Simulation summary

* Nb2MoReS8 [Imm2], Cl dopant on a S site (site 3 of 4), 1/16 substitution: r2SCAN+D3(BJ) unit cell dimension a 3.274 angstrom, length of lattice vector b 24.15 angstrom, lattice parameter c 5.613 angstrom, mean distance between the dopant and its 3 nearest neighbours 2.544 angstrom, per-atom volume change ΔV/V0 0.344 %
* ordered Ba0.25Sr0.75O2 [Immm]: DFT (PBEsol) volume per atom 14.3 Å³/atom
* WTi2VC4 [C2/m], (010) surface, 7.5 Å film: hybrid DFT (HSE06) work function φ 4.05 eV
* zinc-blende beryllium sulphide [F-43m], Ge dopant on a S site, 1/27 substitution: DFT (LDA) total spin magnetic moment of the cell 1.914 Bohr magnetons, max. atomic spin moment ms 0.286 Bohr magnetons
* (100)-oriented Rb4GaI5 surface [I4], 16.9 Å thin film: DFT (r2SCAN) E_vac − E_CBM 1.70 eV
* β-magnesium diphosphate [C2/m]: DFT (PBEsol) hole eff. mass (directional harmonic avg.) 2.180 m_e, GH 67.30 GPa, E_VRH 171.3 GPa, Poisson's ratio from the Hill-averaged bulk and shear moduli 0.273, longitudinal wave velocity of the polycrystalline aggregate 8.270 km/s, aggregate shear-wave velocity VS 4.624 km/s
* Sr2Pt3AgAl4 [P-4m2], neutral vacant Al site (site 2 of 3), 30-atom host supercell, chemical potentials taken from the elemental phases: DFT (PBEsol) defect formation enthalpy ΔHf 2.15 eV
* HfAu4Ga, slab cut parallel to the (100) plane, t_film ≈ 7 Å, surface ∥ parent {110}_tet, Ag replacing the outermost Au: DFT (LDA) work function φ 4.74 eV
* La2Y2Sb3Bi [I4/mmm]: DFT (r2SCAN) crystallographic density Dx 6.456 g/cm³, mean nearest-neighbor separation 3.194 angstrom, unit cell dimension a 6.428 angstrom, lattice parameter c 12.82 angstrom, average distance from La to its 6 nearest neighbors 3.211 angstrom, average distance from Y to its 6 nearest neighbors 3.211 angstrom
* Zr2WSi2 [P4/mbm]: DFT (PBEsol) lowest zone-centre optic mode frequency (negative when imaginary) 100.1 cm-1
* Ba4Rh2AgAuN2 [I4/mmm]: hybrid DFT (HSE06) volume per atom 25.1 Å³/atom
* ZrAgPdSn [F-43m]: HISS volume per atom 18.5 Å³/atom
* (10-11)-oriented Ca5Pb3 surface [P63/mcm], 5.2 Å thin film: HSE12s (remark: doubtful: it includes the strain energy of another functional's geometry) γ_surf 0.58 J m-2
* CuZn2GaSe4 [R3m], neutral Cu vacancy, 32-atom cell, from the pure elements: PET-OMAD-S (machine-learned potential) defect formation enthalpy ΔHf 0.58 eV
* YZnSn [P63/mmc]: DFT (r2SCAN) unit cell dimension a 4.453 angstrom, lattice parameter c 16.18 angstrom
* (11-20)-oriented NdAlH6 surface [R-3m], 6.3 Å thin film: DFT (r2SCAN) max. atomic spin moment ms 2.906 Bohr magnetons